Calculated properties

compound	space group	functional	result
SnF<sub>2</sub> (stannous fluoride)	P-3m1, No. 164	r²SCAN+rVV10	avg. Bader vol. (Sn) 22.1 Å3; avg. Bader vol. (F) 15.2 Å3
BaSnSiSe<sub>4</sub>	P2<sub>1</sub>/m, No. 11	r²SCAN+rVV10	avg. Bader vol. (Ba) 27.9 Å3; avg. Bader vol. (Sn) 24.6 Å3; avg. Bader vol. (Si) 7.7 Å3; avg. Bader vol. (Se) 35.0 Å3
BaN	C2/m	r²SCAN+rVV10	avg. Bader vol. (Ba) 42.0 Å3; avg. Bader vol. (N) 16.6 Å3
Ca2O(SO4)	C2/m	DFT (r2SCAN)	avg. Bader vol. (Ca) 13.2 Å3; avg. Bader vol. (S) 3.4 Å3; avg. Bader vol. (O) 15.8 Å3
Y<sub>8</sub>Pt<sub>3</sub>PTe<sub>4</sub>	R-3m, No. 166	r²SCAN+rVV10	avg. Bader vol. (Y) 16.0 Å3; avg. Bader vol. (Pt) 35.2 Å3; avg. Bader vol. (P) 32.2 Å3; avg. Bader vol. (Te) 40.1 Å3
LaCuSn	F-43m, No. 216	DFT (r2SCAN)	avg. Bader vol. (La) 23.3 Å3; avg. Bader vol. (Cu) 19.1 Å3; avg. Bader vol. (Sn) 33.8 Å3
Ba<sub>2</sub>Tb<sub>2</sub>Cu<sub>2</sub>Ti<sub>2</sub>O<sub>11</sub>	P4/mmm, No. 123	r²SCAN+U	avg. Bader vol. (Ba) 21.7 Å3; avg. Bader vol. (Tb) 13.6 Å3; avg. Bader vol. (Cu) 9.7 Å3; avg. Bader vol. (Ti) 6.5 Å3; avg. Bader vol. (O) 12.1 Å3
C<sub>18</sub>H<sub>48</sub>GeSi<sub>3</sub>Sn	R3, No. 146	r²SCAN+rVV10	avg. Bader vol. (Sn) 20.7 Å3; avg. Bader vol. (Ge) 27.2 Å3; avg. Bader vol. (Si) 7.8 Å3; avg. Bader vol. (C) 12.1 Å3; avg. Bader vol. (H) 7.4 Å3
CePdAs	P63/mmc	DFT (r2SCAN)	avg. Bader vol. (Ce) 20.6 Å3; avg. Bader vol. (Pd) 21.2 Å3; avg. Bader vol. (As) 23.6 Å3
Np<sub>2</sub>Pd<sub>2</sub>In	P4/mbm, No. 127	DFT (r2SCAN)	avg. Bader vol. (Np) 22.2 Å3; avg. Bader vol. (Pd) 22.5 Å3; avg. Bader vol. (In) 26.1 Å3
LaUBe<sub>26</sub>	F432, No. 209	DFT (r2SCAN)	avg. Bader vol. (La) 19.9 Å3; avg. Bader vol. (U) 20.8 Å3; avg. Bader vol. (Be) 9.0 Å3
La<sub>3</sub>Zr<sub>2</sub>TaN<sub>6</sub>	C2/m, No. 12	DFT (r2SCAN)	avg. Bader vol. (La) 19.1 Å3; avg. Bader vol. (Zr) 11.4 Å3; avg. Bader vol. (Ta) 10.8 Å3; avg. Bader vol. (N) 13.2 Å3
La<sub>4</sub>YSn<sub>3</sub>	I4/mcm, No. 140	DFT (r2SCAN)	avg. Bader vol. (La) 27.2 Å3; avg. Bader vol. (Y) 21.8 Å3; avg. Bader vol. (Sn) 41.6 Å3
PtPb	P63/mmc	DFT (r2SCAN)	avg. Bader vol. (Pt) 22.5 Å3; avg. Bader vol. (Pb) 22.2 Å3
Rb<sub>2</sub>Mo(O<sub>2</sub>)<sub>4</sub> (rubidium tetraperoxomolybdate(VI))	P2<sub>1</sub>/c, No. 14	DFT (r2SCAN)	avg. Bader vol. (Rb) 25.9 Å3; avg. Bader vol. (Mo) 8.5 Å3; avg. Bader vol. (O) 14.6 Å3
GeS (germanium monosulfide)	P6<sub>3</sub>mc, No. 186	r²SCAN+rVV10	avg. Bader vol. (Ge) 21.2 Å3; avg. Bader vol. (S) 25.8 Å3